Formula & Case & Method & Remark & ΔE_seg from a substitutional site in bulk RhAl (negative = attractive) [eV] \\
\hline
Σ5 (310)[001] symmetric tilt coincidence-site-lattice boundary in CsCl-type RhAl with W occupying the Rh site & on a Rh site at a distance of 1.3 Å from the grain boundary plane, 1 solute atom per 0.84 nm² of boundary & r2SCAN meta-GGA & not checked against measurements & -0.23 \\